First-principles data

Q: What does r2SCAN give for an O atom (bonded to 4 Ga; 2.59 Å from the defect) at an O vacancy holding two H (charge +2; as one H on metal and a hydroxyl; the missing O was bonded to 2 Ga and 1 Zn; nearest metals Ga at 1.8 Å, Ga at 1.9 Å, Zn at 2.6 Å, Ga at 2.9 Å and Ga at 3.7 Å) in amorphous In-Ga-Zn oxide (In:Ga:Zn = 1:4:1) (remark: not checked against measurements; a learned potential made the glass; without the cell's charged background, about 0.2 eV higher per unit of positive charge; with the core hole its sign may differ)?
A: The initial-state chemical shift of the O 1s binding energy from its mean in the defect-free film is 1.03 eV and the O 1s binding energy shift in the initial-state approximation, relative to the same atom without the defect is 0.25 eV.

Task: estimate the DD-RSH-CAM result for interstitial Ar in FeSi-type RuSi in P213 (remark: this charge state isn't settled).
Answer: shortest Ar–Ru bond length, q = -1 2.17 Å and shortest Ar–Ru bond length, q = -2 2.17 Å

Q: What does HSE06 ΔSCF on r²SCAN+rVV10 geometries give for a surface Hf atom (bonded to 5 O and F, and to C of the adsorbate; 3.3 Å below the adsorbate-free surface's top heavy atom) beside intact adsorbed AlEt3 on amorphous HfO2 with 6.7 F atoms/nm² (coverage 0.84 per nm²) (remark: its lab check passed, but had no case like this; one small patch, and a learned potential made the glass; the surface is metastable, as it has a lower form; its calibration, in a metal, may not carry over; less sure for a transition metal in a compound)?
A: The Hf 4f7/2 core ionization energy (relative to the vacuum level of the surface with no adsorbate, calibrated using one experimental peak) is 22.68 eV.

Task: estimate the transition-state theory on rev-vdW-DF2//r²SCAN+rVV10 result for the reaction SnH2* → SnH* + H* (decomposition of an adsorbed fragment; the group's H moves to a surface Ge atom that is two bonds from its site) bridging the two atoms of one dimer (Ge and Ge) on otherwise clean Si(001)-2×1, with its top layer of Ge (2.36 nm² cell) (remark: r2SCAN+rVV10 missed its lab check on barriers).
Answer: log₁₀(k/s⁻¹) for barrier crossing at 400 °C 10.0, log₁₀(k/s⁻¹) for barrier crossing at 600 °C 10.5, log₁₀(k/s⁻¹) for barrier crossing at 800 °C 10.9 and log₁₀(k/s⁻¹) for barrier crossing at 1000 °C 11.2

Task: estimate the HSE06 result for N on O's site near the interface of SiO2 on the polar faces of GaN (5.8 Å into the amorphous SiO2 from interface 1, the Ga face, (0001), of GaN against SiO2, at a site bonded to 2 Si) (remark: one site in one model; this method missed its lab check).
Answer: effective electron correlation energy, U_eff, of the defect in charge state 0 2.24 eV

Task: estimate the HSE06 result for a P dopant on an Al site (P(Al)) in ordered Ga0.875Al0.125As in F-43m (an ordered alloy).
Answer: shortest P–As bond length, q = +2 2.38 Å, displacement of P from the lattice site in charge state +2 0.01 Å, shortest P–As bond length, q = 0 2.43 Å and displacement of P from the lattice site in charge state 0 0.18 Å

Q: What does HSE06 on r²SCAN geometries give for a Ga atom (neighbours O at 1.81, 1.84 and 1.90 Å; H at 1.59 Å; nearest metal Zn at 2.95 Å; 1.59 Å from the defect) at an O vacancy holding one H (charge -1; as H on metal; the missing O was bonded to 2 In and 1 Ga; nearest metals In at 1.8 Å, In at 1.8 Å, Ga at 2.1 Å, In at 3.1 Å and Ga at 3.2 Å) in In-Ga-Zn oxide (amorphous, 4:2:3 metal atomic ratio) (remark: such values missed their lab check; a learned potential made the glass; it may ionize in a larger cell; metals trap two of the electrons, and in HSE06 such forms are almost never as stable as charge +1)?
A: The ⁷¹Ga C_Q is 31.1 MHz and the η (EFG) is 0.43.

Q: What does r²SCAN+rVV10 give for the etch step (*O)SiF3 + HF(g) + MeOH(g) → *OH + CH3OH(g) + SiF4(g) (HF breaking the last Si-O back bond, with MeOH as the proton's relay; once the site has reacted with 2 HF) on a-SiO2 with 4.1 surface OH sites per nm² (at the Si that starts bonded to F at 1.56, F at 1.57, F at 1.57 and O at 1.60 Å, whose 1.60 Å bond breaks, 1.45 nm² cell) (remark: one patch of a glass that a learned potential made; one site of one small amorphous model; the surface is metastable, as it has a lower form)?
A: The r(O–H) (newly formed bond, product) is 0.96 Å.

Q: What does rev-vdW-DF2 give for Al(CH3CH(CH2)CH3)(hfac) adsorbed on Al/Cu-terminated η2-CuAl(001) (axes b < c < a) (hfac: hexafluoroacetylacetonate)?
A: The q_Bader(ads) is -1.25 e, the adsorption-induced work function shift Δφ for a surface area of 1.48 nm² per adsorbate is 0.22 eV and the highest harmonic vibrational frequency of the adsorbate is 3099 cm⁻¹.

Task: estimate the r²SCAN+rVV10 result for a short-circuited Pt(111)/wurtzite Al0.67Sc0.33N(0001)/Pt(111) capacitor (8 cation planes thick, ordered alloy with zigzag chains of the rarer cation, fcc Pt strained to fit the film, abrupt single-domain model, polarized from bottom to top, with one N vacancy in the layer of cation plane 7 from the bottom, one per 55 Å², neutral cell) (remark: not checked against measurements).
Answer: post-relaxation distance from the vacant lattice site to the closest Sc 2.13 Å and post-relaxation distance from the vacant lattice site to the closest Al 1.90 Å

Q: What does r²SCAN-D4/SMD//B3LYP-D4 give for the Si-H bond of Si(SiH3)F2-H, a model cluster for silicon, oxidized by aqueous H2O2 in the presence of HF (3 further explicit waters, etchant at 1 mol/L, its parts already together, multistep oxidation) (remark: this method missed its lab check)?
A: The ΔG‡ at 25 °C (maximum rise in G from the reactants or any prior minimum) is 39.3 kJ mol⁻¹ and the log10 of the Eyring rate constant per bond (s⁻¹) at 25 °C and 1 M preassociated etchant is 5.9.

Task: estimate the rev-vdW-DF2 result for adsorbed Al atom on Al-precovered Mo(110), precoverage 14.3 × 10¹⁴ cm⁻² (1.12 nm² cell).
Answer: q_Bader(ads) 0.10 e, Δφ on adsorption -0.12 eV and highest harmonic vibrational frequency of the adsorbate 223 cm⁻¹